bare (110) face of molybdenum, reaction TiCl4 → TiCl2* + Cl* + Cl* (in which further bonds part too), in-plane cell area 1.12 nm² | optB88-vdW//r2SCAN+rVV10 (remark: r2SCAN+rVV10 missed its lab check on barriers; a higher saddle may lie on the way; an unconfirmed saddle; the saddle may be that of another motion) | transition-state energy (relative to the separated reactants): -3.60 eV | largest barrier from a minimum on the path itself: 0.01 eV
a-Si3N4 with 4.3 NH2/nm² and 4.3 NH/nm², reaction [C5H7O2]* + HfCl4 → Cl* + [C5H7O2]HfCl3 at a full inhibitor layer of acetylacetone (enol) (bound by Hacac + NH2* → C5H7O2* + NH3; 3.4 per nm²), in-plane cell area 1.16 nm² | optB88-vdW//r2SCAN+rVV10 (remark: not checked against measurements; its edge-sharing tetrahedra may be unusually reactive; one patch of a glass that a learned potential made; the slab has a lower form) | transition-state energy (relative to the separated reactants): 1.60 eV | activation barrier (from the adsorbed state): 3.04 eV | reaction energy (from the separated reactants to the adsorbed products): -1.80 eV | reaction energy (from the separated reactants to the separated products): -0.31 eV
hydroxylated monoclinic ZrO2(-111) facet bearing 4.5 bridging OH groups per square nanometer, reaction O-H* + HfCl4 → O-HfCl3* + HCl at a full inhibitor layer of acetylacetone (enol) (bound by Hacac + OH* → C5H7O2* + H2O; 3.0 per nm²), less one molecule per cell,, in-plane cell area 1.33 nm² | optB88-vdW//r2SCAN+rVV10 (remark: not checked against measurements; a lower path may exist; the reference layer relaxed to a lower form; the top may be a constrained point on the way into the layer) | transition-state energy (relative to the separated reactants): -1.33 eV | shift of the transition-state energy by the inhibitor (inhibited less uninhibited surface, each at its best site): 0.78 eV
bare (0001) face of ruthenium, reaction Hf(OtBu)4 → C16H35HfO4* + H* (by C-H scission; Hf(OtBu)4 = tetrakis(tert-butoxo)hafnium) at a full inhibitor layer of butanethiol (bound by BuSH → C4H9S* + ½ H2; 5.7 per nm²), less one molecule per cell,, in-plane cell area 1.57 nm² | r2SCAN+rVV10 (remark: not checked against measurements) | transition-state energy (relative to the separated reactants): 1.23 eV | activation barrier (from the adsorbed state): 2.06 eV | shift of the transition-state energy by the inhibitor (inhibited less uninhibited surface, each at its best site): 3.55 eV | reaction energy (from the separated reactants to the adsorbed products): 0.83 eV
amorphous SiO2 with a methylated surface, used as a model of SiOCH, having 2.8 Si-CH3 and 1.4 OH per square nanometer, reaction O-H* + Ru(acac)2(CO)2 → O-Ru(acac)(CO)2* + Hacac (Ru(acac)2(CO)2 = bis(acetylacetonato)dicarbonylruthenium) at a full inhibitor layer of bis(dimethylamino)dimethylsilane (bound by SiMe2(NMe2)2 + H* → SiC4H12N* + C2H7N; 0.7 per nm²), in-plane cell area 1.45 nm² | HSE06-D3(BJ)//r2SCAN+rVV10 (remark: not checked against measurements; from a constrained structure, not a true saddle; one patch of a glass that a learned potential made; the slab may have a lower form) | transition-state energy (relative to the separated reactants): 0.56 eV | activation barrier (from the adsorbed state): 1.45 eV | shift of the transition-state energy by the inhibitor (inhibited less uninhibited surface, each at its best site): 0.49 eV
amorphous HfO2 with 6.7 OH per nm², reaction Ru(tmm)(CO)3 → Ru(tmm)(CO)2* + CO (Ru(tmm)(CO)3 = tricarbonyl(trimethylenemethane)ruthenium) at a full inhibitor layer of butylphosphonic acid (bound by BuPO3H2 + OH* → PC4H10O3* + H2O; 3.3 per nm²), less one molecule per cell,, 1.19 nm² cell | HSE06-D3(BJ)//r2SCAN+rVV10 (remark: not checked against measurements; an unconfirmed saddle; one patch of a glass that a learned potential made) | transition-state energy (relative to the separated reactants): 1.33 eV | activation barrier (from the adsorbed state): 2.18 eV | shift of the transition-state energy by the inhibitor (inhibited less uninhibited surface, each at its best site): 0.61 eV
bare (110) face of tungsten, reaction Hf(NEtMe)4 → C12H31HfN4* + H* (by C-H scission; Hf(NEtMe)4 = tetrakis(ethylmethylamido)hafnium) at a full inhibitor layer of butanethiol (bound by BuSH → C4H9* + S* + ½ H2; 2.7 per nm²), in-plane cell area 1.48 nm² | optB88-vdW//r2SCAN+rVV10 (remark: not checked against measurements; the inhibitors move aside, over an unknown barrier) | transition-state energy (relative to the separated reactants): -0.29 eV | shift of the transition-state energy by the inhibitor (inhibited less uninhibited surface, each at its best site): 2.43 eV
amorphous Al2O3 with 7.2 OH per nm², reaction [C4H10N]* + MoO2Cl2 → Cl* + [C4H10N]MoO2Cl at a full inhibitor layer of butylamine (bound by BuNH2 + OH* → C4H10N* + H2O; 3.6 per nm²), 1.11 nm² cell | optB88-vdW//r2SCAN+rVV10 (remark: not checked against measurements; from a constrained structure, not a true saddle; one patch of a glass that a learned potential made; the slab has a lower form) | transition-state energy (relative to the separated reactants): 0.55 eV | activation barrier (from the adsorbed state): 1.53 eV
clean (100)-oriented TiN surface, reaction [C6H13S]* + MoCl5 → Cl* + [C6H13S]MoCl4 at a full inhibitor layer of hexanethiol (bound by HexSH → C6H13S* + ½ H2; 5.6 per nm²), in-plane cell area 1.78 nm² | optB88-vdW//r2SCAN+rVV10 (remark: not checked against measurements; a higher saddle may lie on the way; from a constrained structure, not a true saddle) | transition-state energy (relative to the separated reactants): 1.79 eV
bare Pt(111), reaction HfCp2Cl2 → C10H9Cl2Hf* + H* (by C-H scission; HfCp2Cl2 = dichlorobis(cyclopentadienyl)hafnium), 1.07 nm² cell | r2SCAN+rVV10 (remark: this method missed its lab check on barriers; a lower path may exist; its electronic state is in doubt) | transition-state energy (relative to the separated reactants): -1.21 eV
amorphous TiO2 with 4.1 OH/nm², reaction MoCl5 → MoCl4* + Cl* at a full inhibitor layer of (dimethylamino)trimethylsilane (bound by SiMe3(NMe2) + H* → SiC3H9* + C2H7N; 3.4 per nm²), less one molecule per cell,, in-plane cell area 1.46 nm² | optB88-vdW//r2SCAN+rVV10 (remark: not checked against measurements; from a constrained structure, not a true saddle; one patch of a glass that a learned potential made) | transition-state energy (relative to the separated reactants): -0.83 eV | activation barrier (from the adsorbed state): 0.21 eV | shift of the transition-state energy by the inhibitor (inhibited less uninhibited surface, each at its best site): 0.47 eV
bare (100) face of copper, reaction HfCl4 → HfCl3* + Cl* at a full inhibitor layer of aniline (bound by aniline → C6H6N* + ½ H2; 3.9 per nm²), in-plane cell area 1.01 nm² | rev-vdW-DF2//r2SCAN+rVV10 (remark: not checked against measurements; the inhibitors move aside, over an unknown barrier; the top may be a constrained point on the way into the layer) | transition-state energy (relative to the separated reactants): 0.30 eV | activation barrier (from the adsorbed state): 0.83 eV | shift of the transition-state energy by the inhibitor (inhibited less uninhibited surface, each at its best site): 1.11 eV
SiBCN glass (H atomic fraction 8%, model stoichiometry Si28B24N54C8H10), reaction Si-C + NH3 → Si-NH2 + H-C of one molecule with one Si-C bond, one bond chosen as representative, 1.82 Å long, coordination 3 N + 1 C at the attacked Si and 2 B + 2 Si at the leaving C, angles to the bond at that C 104°, 111°, 119° | r2SCAN on r2SCAN+rVV10 geometries (remark: barely checked against measurements; the glass is a bond-switching model; other bonds change too; this glass's gap and easiest reactions may be those of defects; probably about 0.2 eV too low, to judge by coupled cluster on molecules) | transition-state energy (relative to the free gas and the empty glass): 9.27 eV | activation barrier (from the molecule's lowest state beside the bond): 0.65 eV
dimerized Si(100)-(2×1) surface saturated with one H atom per dimer atom, reaction Si-H* + Mo(PhEt)2 → Si-Mo(PhEt)(PhEt·H)* (Mo(PhEt)2 = bis(ethylbenzene)molybdenum), in-plane cell area 1.18 nm² | optB88-vdW//r2SCAN+rVV10 (remark: r2SCAN+rVV10 missed its lab check on barriers; a lower path may exist; a structure isn't fully relaxed; crowded by its periodic images; the saddle may be that of another motion) | transition-state energy (relative to the separated reactants): 0.41 eV
amorphous SiOₓ with x = 1.75 (modelled as Si40O70), reaction Si-O + H2O → Si-OH + H-O of one molecule with one Si-O bond, at one 1.63 Å bond picked for a low transition state, with the attacked Si bonded to 4 O, and the leaving O to 2 Si at an angle of 137° to the bond | r2SCAN+rVV10 (remark: barely checked against measurements; the glass is a bond-switching model; probably about 0.2 eV too low, to judge by coupled cluster on molecules) | transition-state energy (relative to the free gas and the empty glass): 0.31 eV | activation barrier (from the molecule's lowest state beside the bond): 0.84 eV
bare C54-TiSi2(001), reaction [C4H9S]* + HfCl4 → Cl* + [C4H9S]HfCl3 at a full inhibitor layer of butanethiol (bound by BuSH → C4H9S* + H*; 5.1 per nm²), 1.57 nm² cell | r2SCAN+rVV10 (remark: not checked against measurements; a higher saddle may lie on the way; from a constrained structure, not a true saddle; other bonds change too; the slab has a lower form) | transition-state energy (relative to the separated reactants): 2.03 eV | activation barrier (from the adsorbed state): 2.42 eV